DFT results

Within r2SCAN, BeO (F-43m) is found to have a Debye sound velocity of 8.00 km s⁻¹, a maximum sound velocity over all directions of 13.08 km s⁻¹, a lowest elastic wave velocity along any direction of 5.81 km s⁻¹, a polycrystalline acoustic impedance of 36.4 MRayl and a Cahill minimum thermal conductivity κ_min at 300 K of 1.95 W m-1 K-1.

AsGeO6Y (P312) was studied in r2SCAN, where its Debye sound velocity equals 4.52 km s⁻¹, its maximum sound velocity over all directions equals 8.41 km s⁻¹, its lowest elastic wave velocity along any direction equals 3.35 km s⁻¹, its polycrystalline acoustic impedance equals 40.8 MRayl and its Cahill minimum thermal conductivity κ_min at 300 K equals 1.35 W m-1 K-1.

HfMg9O14V3 (Pm) was studied in r²SCAN+U, where its Debye sound velocity equals 5.21 km s⁻¹, its maximum sound velocity over all directions equals 8.53 km s⁻¹, its lowest elastic wave velocity along any direction equals 4.15 km s⁻¹, its polycrystalline acoustic impedance equals 37.1 MRayl and its Cahill minimum thermal conductivity κ_min at 300 K equals 1.53 W m-1 K-1.

Within r2SCAN, AlO3Sc (C2/m) is found to have a Debye sound velocity of 5.42 km s⁻¹, a maximum sound velocity over all directions of 10.01 km s⁻¹, a lowest elastic wave velocity along any direction of 3.94 km s⁻¹, a polycrystalline acoustic impedance of 31.7 MRayl and a Cahill minimum thermal conductivity κ_min at 300 K of 1.48 W m-1 K-1.

Within r2SCAN, 2H-CuScO2 (P63/mmc) is found to have a Debye sound velocity of 3.55 km s⁻¹, a maximum sound velocity over all directions of 9.27 km s⁻¹, a lowest elastic wave velocity along any direction of 2.12 km s⁻¹, a polycrystalline acoustic impedance of 31.4 MRayl and a Cahill minimum thermal conductivity κ_min at 300 K of 1.13 W m-1 K-1.

Ni5O8 (R-3m) was studied in r²SCAN+U, where its Debye sound velocity equals 4.08 km s⁻¹, its maximum sound velocity over all directions equals 7.90 km s⁻¹, its lowest elastic wave velocity along any direction equals 3.00 km s⁻¹, its polycrystalline acoustic impedance equals 34.9 MRayl and its Cahill minimum thermal conductivity κ_min at 300 K equals 1.34 W m-1 K-1.

Within r2SCAN, Sn4O7 (P2/m) is found to have a Debye sound velocity of 3.38 km s⁻¹, a maximum sound velocity over all directions of 6.96 km s⁻¹, a lowest elastic wave velocity along any direction of 2.09 km s⁻¹, a polycrystalline acoustic impedance of 36.0 MRayl and a Cahill minimum thermal conductivity κ_min at 300 K of 1.01 W m-1 K-1.

Within r2SCAN, Al5Mn7Ni4 (P4mm) (remark: metallic, and in good metals electrons carry most of the heat) is found to have a Debye sound velocity of 3.85 km s⁻¹, a maximum sound velocity over all directions of 6.45 km s⁻¹, a lowest elastic wave velocity along any direction of 2.47 km s⁻¹, a polycrystalline acoustic impedance of 35.7 MRayl and a Cahill minimum thermal conductivity κ_min at 300 K of 1.12 W m-1 K-1.

Hf3Ni3ScTe8Tl (Cm) was studied in r2SCAN, where its Debye sound velocity equals 1.39 km s⁻¹, its maximum sound velocity over all directions equals 3.76 km s⁻¹, its lowest elastic wave velocity along any direction equals 0.92 km s⁻¹, its polycrystalline acoustic impedance equals 16.2 MRayl and its Cahill minimum thermal conductivity κ_min at 300 K equals 0.30 W m-1 K-1.

Within r2SCAN, Cs2GePb (P-42c) is found to have a Debye sound velocity of 1.09 km s⁻¹, a maximum sound velocity over all directions of 2.08 km s⁻¹, a lowest elastic wave velocity along any direction of 0.87 km s⁻¹, a polycrystalline acoustic impedance of 9.2 MRayl and a Cahill minimum thermal conductivity κ_min at 300 K of 0.16 W m-1 K-1.

MgAl38SiSb40 (P-42m) was studied in r²SCAN+rVV10 (remark: metallic, and in good metals electrons carry most of the heat), where its Debye sound velocity equals 2.81 km s⁻¹, its maximum sound velocity over all directions equals 4.88 km s⁻¹, its lowest elastic wave velocity along any direction equals 2.15 km s⁻¹, its polycrystalline acoustic impedance equals 19.7 MRayl and its Cahill minimum thermal conductivity κ_min at 300 K equals 0.54 W m-1 K-1.

Within r2SCAN, KLiNaP7 (Pbca) is found to have a Debye sound velocity of 1.63 km s⁻¹, a maximum sound velocity over all directions of 4.24 km s⁻¹, a lowest elastic wave velocity along any direction of 0.90 km s⁻¹, a polycrystalline acoustic impedance of 5.1 MRayl and a Cahill minimum thermal conductivity κ_min at 300 K of 0.37 W m-1 K-1.

Within r2SCAN, hawleyite (CdS) is found to have a Debye sound velocity of 2.11 km s⁻¹, a maximum sound velocity over all directions of 4.48 km s⁻¹, a lowest elastic wave velocity along any direction of 1.40 km s⁻¹, a polycrystalline acoustic impedance of 19.8 MRayl and a Cahill minimum thermal conductivity κ_min at 300 K of 0.49 W m-1 K-1.